fifth transition state in the aqueous cleavage of the Si-O bond of Si(NH2)3-OSiH3 (a cluster model of silicon oxynitride) by H2PO4⁻, 3 further explicit waters, etchant at 1 mol/L, associative path; at this point: H transfer by ωB97M-V/SMD//B3LYP-D4 → Si-O Wiberg bond order (bond to the leaving group) 0.56, IAO charge on the central Si atom 1.74 e, IAO partial charge of the leaving oxygen atom -1.04 e
intermediate in the aqueous cleavage of the Si-O bond of Si(CH2Cl)(CH3)2-OSiH3 (a cluster model of a silylated oxide or low-k film) by OH⁻, 3 further explicit waters, etchant at 1 mol/L, associative path; at this point: adduct by ωB97M-V/SMD//B3LYP-D4 → Si-O Wiberg bond order (bond to the leaving group) 0.37, IAO charge on the central Si atom 1.51 e, IAO partial charge of the leaving oxygen atom -1.02 e
second intermediate in the aqueous cleavage of the Si-O bond of Si(OH)2F-OSi(OH)3 (a cluster model of SiO2) by water, 1 further explicit water, in pure water, associative path; at this point: adduct by ωB97M-V/SMD//B3LYP-D4 → Si-O Wiberg bond order (bond to the leaving group) 0.35, IAO charge on the central Si atom 1.94 e, IAO partial charge of the leaving oxygen atom -0.86 e
third transition state in the aqueous cleavage of the Si-O bond of SiF3-OHf(OH)3 (a cluster model of a silicate of Hf) by OH⁻, 3 further explicit waters, etchant at 1 mol/L, associative path; at this point: Si-O forms and H transfer by ωB97M-V/SMD//B3LYP-D4 → Si-O Wiberg bond order (bond to the leaving group) 0.55, IAO charge on the central Si atom 2.00 e, IAO partial charge of the leaving oxygen atom -0.84 e, Wiberg index of the developing Si···O bond 0.05
the second intermediate in the aqueous cleavage of the Si-O bond of Si(OSiH3)2(OH)-OH (a cluster model of SiO2) by water, 3 further explicit waters, in pure water, associative path; at this point: adduct by ωB97M-V/SMD//B3LYP-D4 → Si-O Wiberg bond order (bond to the leaving group) 0.66, IAO charge on the central Si atom 1.86 e, IAO partial charge of the leaving oxygen atom -0.87 e
third transition state in the aqueous cleavage of the Si-O bond of Si(CH3)F2-OSiH3 (a cluster model of a low-k organosilicate) by water (helped by H3PO4), 3 further explicit waters, etchant at 1 mol/L, associative path; at this point: Si-O breaks and H transfer by ωB97M-V/SMD//B3LYP-D4 → Si-O Wiberg bond order (bond to the leaving group) 0.44, IAO charge on the central Si atom 1.87 e, IAO partial charge of the leaving oxygen atom -0.96 e
first transition state in the aqueous cleavage of the Si-O bond of Si-OH at a bridgehead of the cage Si(OSiH2O)3SiH (a cluster model of SiO2) by acid hydrolysis with H3O⁺, 3 further explicit waters, etchant at 1 mol/L, associative path; at this point: Si-O forms and H transfer by ωB97M-V/SMD//B3LYP-D4 → Si-O Wiberg bond order (bond to the leaving group) 0.65, IAO charge on the central Si atom 1.89 e, IAO partial charge of the leaving oxygen atom -0.76 e, Wiberg index of the developing Si···O bond 0.33
the first transition state in the aqueous cleavage of the Si-O bond of Si(OSiH3)(OH)F-OSiH3 (a cluster model of SiO2) by two HF, 3 further explicit waters, etchant at 1 mol/L, its parts already together, associative path; at this point: Si-F forms by ωB97M-V/SMD//B3LYP-D4 → Si-O Wiberg bond order (bond to the leaving group) 0.71, IAO charge on the central Si atom 1.97 e, IAO partial charge of the leaving oxygen atom -1.00 e, Wiberg index of the developing Si···F bond 0.18
first transition state in the aqueous cleavage of the Si-O bond of Si(CH3)2(OH)-OSi(OH)3 (a cluster model of a low-k organosilicate) by OH⁻ with N(CH3)4⁺, 3 further explicit waters, etchant at 1 mol/L, its parts already together, associative path; at this point: Si-O forms and H transfer by ωB97M-V/SMD//B3LYP-D4 → Si-O Wiberg bond order (bond to the leaving group) 0.68, IAO charge on the central Si atom 1.66 e, IAO partial charge of the leaving oxygen atom -1.01 e, Wiberg index of the developing Si···O bond 0.23
intermediate in the aqueous cleavage of the Si-O bond of Si(OH)3-OH by water, no further explicit waters, etchant at 1 mol/L, associative path; at this point: adduct by ωB97M-V/SMD//B3LYP-D4 → Si-O Wiberg bond order (bond to the leaving group) 0.62, IAO charge on the central Si atom 1.90 e, IAO partial charge of the leaving oxygen atom -0.96 e
the first intermediate in the aqueous cleavage of the Si-O bond of Si(NH2)3-OSiH3 (a cluster model of silicon oxynitride) by HF with H3PO4, 3 further explicit waters, etchant at 1 mol/L, its parts already together, associative path; at this point: adduct by ωB97M-V/SMD//B3LYP-D4 → Si-O Wiberg bond order (bond to the leaving group) 0.70, IAO charge on the central Si atom 1.83 e, IAO partial charge of the leaving oxygen atom -1.01 e, Wiberg bond order of the new Si–F bond 0.47
third intermediate in the aqueous cleavage of the Si-O bond of Si(CH3)(OH)2-OSi(OH)3 (a cluster model of a low-k organosilicate) by HF2⁻ with NH4⁺, 3 further explicit waters, etchant at 1 mol/L, its parts already together, associative path; at this point: adduct by ωB97M-V/SMD//B3LYP-D4 → Si-O Wiberg bond order (bond to the leaving group) 0.32, IAO charge on the central Si atom 1.84 e, IAO partial charge of the leaving oxygen atom -0.87 e, Wiberg bond order of the new Si–F bond 0.52
transition state 2 of the aqueous-phase Si(OSiH3)(OH)2-OSiH3 + H3PO4 reaction (Si–O scission, cluster model of SiO2), 2 further explicit waters, etchant at 1 mol/L, associative path; at this point: H transfer by ωB97M-V/SMD//B3LYP-D4 → Si-O Wiberg bond order (bond to the leaving group) 0.46, IAO charge on the central Si atom 1.88 e, IAO partial charge of the leaving oxygen atom -0.90 e
fourth intermediate in the aqueous cleavage of the Si-O bond of SiF3-OSiH3 (a cluster model of SiO2) by OH⁻, 4 further explicit waters, etchant at 1 mol/L, associative path; at this point: adduct by ωB97M-V/SMD//B3LYP-D4 → Si-O Wiberg bond order (bond to the leaving group) 0.32, IAO charge on the central Si atom 1.94 e, IAO partial charge of the leaving oxygen atom -0.84 e
third transition state in the aqueous cleavage of the Si-O bond of Si(OH)F2-OH by HF2⁻, 3 further explicit waters, etchant at 1 mol/L, associative path; at this point: Si-O breaks by ωB97M-V/SMD//B3LYP-D4 → Si-O Wiberg bond order (bond to the leaving group) 0.08, IAO charge on the central Si atom 2.09 e, IAO partial charge of the leaving oxygen atom -0.83 e
second transition state in the aqueous cleavage of the Si-O bond of Si(NH2)3-OSiH3 (a cluster model of silicon oxynitride) by OH⁻ with N(CH3)4⁺, 3 further explicit waters, etchant at 1 mol/L, its parts already together, associative path; at this point: Si-O breaks by ωB97M-V/SMD//B3LYP-D4 → Si-O Wiberg bond order (bond to the leaving group) 0.20, IAO charge on the central Si atom 1.75 e, IAO partial charge of the leaving oxygen atom -1.06 e
second intermediate in the aqueous cleavage of the Si-O bond of SiF3-OTi(OH)3 (a cluster model of a silicate of Ti) by acid hydrolysis with H3O⁺, 3 further explicit waters, etchant at 1 mol/L, associative path; at this point: adduct by ωB97M-V/SMD//B3LYP-D4 → Si-O Wiberg bond order (bond to the leaving group) 0.63, IAO charge on the central Si atom 2.00 e, IAO partial charge of the leaving oxygen atom -0.76 e
transition state in the aqueous cleavage of the Si-O bond of Si(CH3)2(OH)-OSiH3 (a cluster model of a low-k organosilicate) by H3PO4 with H3O⁺, 3 further explicit waters, etchant at 1 mol/L, its parts already together, direct path with no adduct; at this point: Si-O forms, Si-O breaks and 2 H transfers by ωB97M-V/SMD//B3LYP-D4 → Si-O Wiberg bond order (bond to the leaving group) 0.42, IAO charge on the central Si atom 1.64 e, IAO partial charge of the leaving oxygen atom -0.92 e, Wiberg index of the developing Si···O bond 0.38
fourth transition state in the aqueous cleavage of the Si-O bond of Si(NH2)2(OH)-OSiH3 (a cluster model of silicon oxynitride) by HF with HCl, 3 further explicit waters, etchant at 1 mol/L, its parts already together, associative path; at this point: Si-O forms by ωB97M-V/SMD//B3LYP-D4 → Si-O Wiberg bond order (bond to the leaving group) 0.67, IAO charge on the central Si atom 1.89 e, IAO partial charge of the leaving oxygen atom -1.02 e, Wiberg index of the developing Si···O bond 0.07
the second transition state in the aqueous cleavage of the Si-O bond of Si(CH3)(OH)2-OSiH3 (a cluster model of a low-k organosilicate) by HF2⁻, 1 further explicit water, etchant at 1 mol/L, associative path; at this point: Si-O breaks and H transfer by ωB97M-V/SMD//B3LYP-D4 → Si-O Wiberg bond order (bond to the leaving group) 0.23, IAO charge on the central Si atom 1.84 e, IAO partial charge of the leaving oxygen atom -0.90 e
IM3 for H₂O attack on the Si-O bond of SiF3-OSi(OH)3 (SiO2 cluster model) in aqueous solution, 2 further explicit waters, in pure water, associative path; at this point: adduct by ωB97M-V/SMD//B3LYP-D4 → Si-O Wiberg bond order (bond to the leaving group) 0.41, IAO charge on the central Si atom 2.04 e, IAO partial charge of the leaving oxygen atom -0.87 e
Si(OH)F2-OSiH3 cluster model of SiO2 at the second transition state of silicon–oxygen bond scission by OH⁻ in aqueous medium, 1 further explicit water, etchant at 1 mol/L, associative path; at this point: Si-O breaks and H transfer by ωB97M-V/SMD//B3LYP-D4 → Si-O Wiberg bond order (bond to the leaving group) 0.15, IAO charge on the central Si atom 2.01 e, IAO partial charge of the leaving oxygen atom -1.08 e
first transition state in the aqueous cleavage of the Si-O bond of Si(OH)3-OSi(NH2)3 (a cluster model of silicon oxynitride) by F⁻, 3 further explicit waters, etchant at 1 mol/L, associative path; at this point: Si-F forms by ωB97M-V/SMD//B3LYP-D4 → Si-O Wiberg bond order (bond to the leaving group) 0.70, IAO charge on the central Si atom 1.91 e, IAO partial charge of the leaving oxygen atom -1.01 e, Wiberg index of the developing Si···F bond 0.23
third saddle point in the aqueous-phase reaction of F⁻ with the Si-O bond of SiF3-OSi(OH)3 (SiO2 cluster model), 6 further explicit waters, etchant at 1 mol/L, associative path; at this point: H transfer by ωB97M-V/SMD//B3LYP-D4 → Si-O Wiberg bond order (bond to the leaving group) 0.55, IAO charge on the central Si atom 1.96 e, IAO partial charge of the leaving oxygen atom -1.04 e
second transition state in the aqueous cleavage of the Si-O bond of Si(CH3)(OH)2-OH (a cluster model of a low-k organosilicate) by water (helped by H3PO4), 3 further explicit waters, etchant at 1 mol/L, associative path; at this point: Si-O breaks and 2 H transfers by ωB97M-V/SMD//B3LYP-D4 → Si-O Wiberg bond order (bond to the leaving group) 0.32, IAO charge on the central Si atom 1.78 e, IAO partial charge of the leaving oxygen atom -0.71 e
first transition state in the aqueous cleavage of the Si-O bond of Si(OH)2-O in the ring Si(OH)2O(SiH2O)2 (a cluster model of strained SiO2) by F⁻ with NH4⁺, 3 further explicit waters, etchant at 1 mol/L, its parts already together, associative path; at this point: Si-F forms by ωB97M-V/SMD//B3LYP-D4 → Si-O Wiberg bond order (bond to the leaving group) 0.65, IAO charge on the central Si atom 1.90 e, IAO partial charge of the leaving oxygen atom -1.03 e, Wiberg index of the developing Si···F bond 0.20
second transition state in the aqueous cleavage of the Si-O bond of Si(OH)3-OSi(NH2)3 (a cluster model of silicon oxynitride) by acid hydrolysis with H3O⁺, 3 further explicit waters, etchant at 1 mol/L, associative path; at this point: Si-O breaks by ωB97M-V/SMD//B3LYP-D4 → Si-O Wiberg bond order (bond to the leaving group) 0.12, IAO charge on the central Si atom 1.93 e, IAO partial charge of the leaving oxygen atom -1.09 e
the first transition state in the aqueous cleavage of the Si-O bond of Si(OH)2F-OSiH3 (a cluster model of SiO2) by H3PO4, 6 further explicit waters, etchant at 1 mol/L, associative path; at this point: Si-O forms by ωB97M-V/SMD//B3LYP-D4 → Si-O Wiberg bond order (bond to the leaving group) 0.73, IAO charge on the central Si atom 1.95 e, IAO partial charge of the leaving oxygen atom -1.01 e, Wiberg index of the developing Si···O bond 0.21
the first transition state in the aqueous cleavage of the Si-O bond of SiF3-OZr(OH)3 (a cluster model of a silicate of Zr) by HF2⁻, 3 further explicit waters, etchant at 1 mol/L, associative path; at this point: Si-F forms by ωB97M-V/SMD//B3LYP-D4 → Si-O Wiberg bond order (bond to the leaving group) 0.88, IAO charge on the central Si atom 2.06 e, IAO partial charge of the leaving oxygen atom -0.96 e, Wiberg index of the developing Si···F bond 0.14
second transition state in the aqueous cleavage of the Si-O bond of Si(OH)F2-OH by two HF, 3 further explicit waters, etchant at 1 mol/L, its parts already together, associative path; at this point: H transfer by ωB97M-V/SMD//B3LYP-D4 → Si-O Wiberg bond order (bond to the leaving group) 0.61, IAO charge on the central Si atom 2.04 e, IAO partial charge of the leaving oxygen atom -0.78 e
first intermediate in the aqueous cleavage of the Si-O bond of Si(OSiH3)(OH)2-OSiH3 (a cluster model of SiO2) by acid hydrolysis with H3O⁺, 4 further explicit waters, etchant at 1 mol/L, associative path; at this point: adduct by ωB97M-V/SMD//B3LYP-D4 → Si-O Wiberg bond order (bond to the leaving group) 0.60, IAO charge on the central Si atom 1.89 e, IAO partial charge of the leaving oxygen atom -1.01 e
fourth transition state in the aqueous cleavage of the Si-O bond of SiF3-OSi(OH)3 (a cluster model of SiO2) by acid hydrolysis with H3O⁺, 2 further explicit waters, etchant at 1 mol/L, associative path; at this point: H transfer by ωB97M-V/SMD//B3LYP-D4 → Si-O Wiberg bond order (bond to the leaving group) 0.33, IAO charge on the central Si atom 2.00 e, IAO partial charge of the leaving oxygen atom -0.82 e